Computed values

Q: What does DFT (PBE) give for AgY2Zn8In (Pmmm, #47)?
A: The enthalpy of formation is -0.25 eV atom⁻¹.